First-principles data

sodium metathioborate (space group P2<sub>1</sub>/c), neutral sodium monovacancy, 32-atom cell / DFT-PBEsol / average outward displacement of the defect's nearest neighbors 0.058 Å / largest displacement of a host atom 0.572 Å
HfSiO4 (space group I41/amd), (110) surface, 7.0 Å film / DFT (LDA) (remark: doubtful: it includes the strain energy of another functional's geometry) / γ<sub>surf</sub> 1.74 J m⁻²
alpha′-Ag<sub>3</sub>In, (111) surface, 7.3 Å film / r2SCAN+SOC (remark: doubtful) / DOS within ~0.2 eV of E<sub>F</sub> 0.407 states/eV per atom
TiCrO<sub>4</sub> (space group Pmn2<sub>1</sub>), (100) surface, 5.8 Å film / DFT-PBEsol / average nearest-neighbor distance 1.764 Å / separation of the film's two opposite outermost atomic planes 4.841 Å / minimum distance between any two atoms 1.681 Å
CuCrBr<sub>4</sub> (space group P2/m), tellurium atom occupying a bromine lattice site (next to 1 Cr and 2 Cu), 1 in 16 / HSEsol / M<sub>tot</sub> per cell 11 Bohr magnetons / largest single-site spin moment (m<sub>max</sub>) 3.131 Bohr magnetons
MnFeRh<sub>2</sub> (space group Fm-3m) / DFT-PBE / net spin moment 2.16 Bohr magnetons per atom
Au2InGa2 (space group P63/mmc), neutral Au-on-In antisite, 30-atom cell, from the pure elements / DFT-PBE / ΔE<sub>f</sub> 0.63 eV
HfZrS<sub>4</sub> (space group P2<sub>1</sub>/m), indium atom occupying a zirconium lattice site, 1 in 4 / DFT-PBE (remark: doubtful: the moment doesn't fit the electron count, so bands are partly filled on this k-mesh) / calculated maximum gap around the Fermi energy 0.685 eV / calculated electronic gap between occupied and empty levels 0.000 eV
CuPt-ordered InGaSb<sub>2</sub>, (11-20) surface, 9.1 Å film / DFT-r2SCAN / electron affinity (EA) 3.96 eV
AuAg<sub>3</sub> (space group P6<sub>3</sub>/mmc), (0001) surface, 11.8 Å film / DFT-PBEsol / work function 4.72 eV
W<sub>2</sub>SSe<sub>3</sub> (space group Pmn2<sub>1</sub>), sheet, 3 layers / PBE+D3(BJ) / cleavage energy E<sub>cl</sub> 0.61 J m⁻²
InGa<sub>2</sub>Al<sub>2</sub>As<sub>5</sub> (space group R3m) / PET-OMat-S (machine-learned potential) / bulk elastic modulus 59 GPa
Cd4S2TeSe (space group Pm) / DFT (LDA) / E<sub>f</sub> -0.54 eV atom⁻¹
PtTe (space group R-3m), (10-11) surface, 6.8 Å film / DFT-PBEsol / work function 4.38 eV
Al<sub>3</sub>In (space group Pm-3m) / revPBE / E<sub>f</sub> 0.18 eV atom⁻¹
Li<sub>3</sub>Ga<sub>2</sub> (space group R-3m), (0001) surface, 13.8 Å film / DFT-r2SCAN / γ<sub>surf</sub> 2.03 J m⁻²